{"formula": "gallium(III) phosphide", "sg": "F-43m", "case": "Ni interstitial at the perfect screw (0°) dislocation, Burgers vector 1/2⟨110⟩, line along ⟨110⟩, core structure: glide set, reconstructed with a double period, one defect per 15.4 Å of line", "xc": "r²SCAN", "Ni nearest-neighbour distance at the dislocation core (q = 0) [Å]": 2.12, "net atomic charge of Ni at the dislocation core from Löwdin population analysis, charge state 0 [e]": 0.58, "core-centre distance of the minimum-energy site, charge 0 [Å]": 0.9, "excess Voronoi volume, in the undecorated dislocation core, of the lowest-energy site for defect charge 0 [%]": 4.0}
{"formula": "platinum", "sg": "Fm-3m", "case": "substitutional Ni on the Pt site at the 1/2⟨110⟩ 60° dislocation, Burgers vector b = 1/2⟨110⟩, ξ = ⟨110⟩, glide on (111), linear defect density of 1 per 8.3 Å", "xc": "PBEsol", "Ni nearest-neighbour distance at the dislocation core [Å]": 2.52, "Löwdin charge on Ni at the dislocation core [e]": 0.36, "core-centre distance of the minimum-energy site [Å]": 0.5, "excess Voronoi volume of its most stable site in the clean dislocation core [%]": -1.1}
{"formula": "interstitial Ni atom in a-SiC:H with 42% H", "case": "q = -1, ensemble mean over amorphous models, lowest-energy site in each", "xc": "r²SCAN", "remark": "this method missed its lab check; the glass is a bond-switching model", "separation of the nickel atom from its closest neighbor [Å]": 1.78}